Calculations on Cu$_{2}$GaBS$_{4}$ in I$\bar{4}$, no. 82 with PET-OMAD-S (machine-learned potential) yield a bulk modulus of 99 GPa. Calculations on La2C3 in I-43d (-1.5% uniaxial strain along [111]) with DFT-PBE yield a shortest distance from C to its first shell of neighbours of 1.331 Å and a longest distance from C to its first shell of neighbours of 1.331 Å.